First-principles data

Within r²SCAN, Cu4GaGe [Imma] is found to have a magnitude of CQ(Ge) of 51.4 MHz and a highest Ge NQR frequency of 8.08 MHz.
Within r²SCAN, Zn5Ni2La [No. 71] is found to have a magnitude of CQ(Ni) of 3.26 MHz and a highest Ni NQR frequency of 1.71 MHz.
ZnAu2Zr [No. 59] was studied in r²SCAN, where its magnitude of CQ(Zn) equals 2.00 MHz and its highest Zn NQR frequency equals 0.600 MHz.
GaCu7Ca2 [No. 115] was studied in r²SCAN, where its magnitude of CQ(Ga) equals 8.11 MHz and its highest Ga NQR frequency equals 4.06 MHz.
Within r²SCAN, Ni16Mn3Cr3Si7 [No. 160] is found to have a magnitude of CQ(Mn) of 22.4 MHz and a highest Mn NQR frequency of 6.72 MHz.
Mg2RuGe [P63/mmc] was studied in r²SCAN, where its magnitude of CQ(Ru) equals 43.8 MHz, its highest Ru NQR frequency equals 13.2 MHz, its Vzz(Ge) equals 17.7 ×10²¹ V/m², its asymmetry parameter of the electric field gradient at Ge equals 0.00, its magnitude of CQ(Ge) equals 84.1 MHz and its highest Ge NQR frequency equals 14.0 MHz.
CoCr3Ta2 [No. 166] was studied in r²SCAN, where its magnitude of CQ(Cr) equals 5.12 MHz, its highest Cr NQR frequency equals 2.61 MHz, its Vzz(Co) equals -4.12 ×10²¹ V/m², its asymmetry parameter of the electric field gradient at Co equals 0.00, its magnitude of CQ(Co) equals 41.9 MHz and its highest Co NQR frequency equals 8.97 MHz.
Within r²SCAN+U+rVV10, Ti2KBr7 [No. 11] is found to have a magnitude of CQ(Ti) of 36.8 MHz and a highest Ti NQR frequency of 7.89 MHz.
RuCoSrP2 [No. 119] was studied in r²SCAN, where its magnitude of CQ(Co) equals 14.8 MHz, its highest Co NQR frequency equals 3.17 MHz, its Vzz(Ru) equals 2.59 ×10²¹ V/m², its asymmetry parameter of the electric field gradient at Ru equals 0.00, its magnitude of CQ(Ru) equals 28.8 MHz and its highest Ru NQR frequency equals 8.63 MHz.
ZnLaGeBr [No. 166] was studied in r²SCAN+rVV10, where its magnitude of CQ(Zn) equals 2.65 MHz, its highest Zn NQR frequency equals 0.796 MHz, its Vzz(Ge) equals -0.096 ×10²¹ V/m², its asymmetry parameter of the electric field gradient at Ge equals 0.00, its magnitude of CQ(Ge) equals 0.454 MHz and its highest Ge NQR frequency equals 0.076 MHz.
Within r²SCAN, AlSc3Ge2 [No. 71] is found to have a magnitude of CQ(Ge) of 23.6 MHz and a highest Ge NQR frequency of 3.63 MHz.
Within r²SCAN, ZnPd8Mg2 [No. 123] is found to have a magnitude of CQ(Zn) of 4.99 MHz and a highest Zn NQR frequency of 1.50 MHz.
Within r²SCAN+rVV10, AgBaSbSe3 [No. 15] is found to have a magnitude of CQ(Sb) of 294 MHz and a highest Sb NQR frequency of 87.2 MHz.
Within r²SCAN, Sn4ZnRh3La2 [No. 115] is found to have a magnitude of CQ(Zn) of 4.52 MHz and a highest Zn NQR frequency of 1.36 MHz.
Within r²SCAN, Al4ZnPd [No. 141] is found to have a magnitude of CQ(Zn) of 0.807 MHz, a highest Zn NQR frequency of 0.242 MHz, a Vzz(Al) of -1.05 ×10²¹ V/m², an asymmetry parameter of the electric field gradient at Al of 0.94, a magnitude of CQ(Al) of 3.73 MHz and a highest Al NQR frequency of 0.995 MHz.
CaLa2Pt [Cmcm] was studied in r²SCAN, where its magnitude of CQ(La) equals 30.8 MHz and its highest La NQR frequency equals 6.07 MHz.
Cu2LaP2 [No. 164] was studied in r²SCAN, where its magnitude of CQ(Cu) equals 6.42 MHz, its highest Cu NQR frequency equals 3.21 MHz, its Vzz(P) equals -1.22 ×10²¹ V/m² and its asymmetry parameter of the electric field gradient at P equals 0.00.
Within r²SCAN+rVV10, AuLaSrSeS2 [No. 63] is found to have a magnitude of CQ(La) of 18.7 MHz, a highest La NQR frequency of 3.90 MHz, a Vzz(Se) of -15.8 ×10²¹ V/m², an asymmetry parameter of the electric field gradient at Se of 0.44, a Vzz(S) of 9.81 ×10²¹ V/m² and an asymmetry parameter of the electric field gradient at S of 0.03.
Within r²SCAN, TiTa(PO4)3 [R3c] is found to have a magnitude of CQ(Ta) of 398 MHz, a highest Ta NQR frequency of 85.3 MHz, a Vzz(P) of -2.08 ×10²¹ V/m² and an asymmetry parameter of the electric field gradient at P of 0.32.
Within r²SCAN, Ta3AsS3 [No. 176] is found to have a magnitude of CQ(As) of 0.879 MHz, a highest As NQR frequency of 0.440 MHz, a Vzz(S) of -2.02 ×10²¹ V/m², an asymmetry parameter of the electric field gradient at S of 0.78, a magnitude of CQ(S) of 3.39 MHz and a highest S NQR frequency of 1.86 MHz.
Within r²SCAN, RbLuN4H8 [No. 15] is found to have a magnitude of CQ(Lu) of 434 MHz and a highest Lu NQR frequency of 85.3 MHz.
Within r²SCAN, MgHf2O5 [Cmcm] is found to have a magnitude of CQ(Hf) of 776 MHz and a highest Hf NQR frequency of 158 MHz.
TaMnLi4O6 [No. 5] was studied in r²SCAN+U, where its magnitude of CQ(Ta) equals 1130 MHz and its highest Ta NQR frequency equals 242 MHz.
Within r²SCAN+U, Pu3Rb2AsO12 [No. 2] is found to have a magnitude of CQ(As) of 66.6 MHz and a highest As NQR frequency of 33.4 MHz.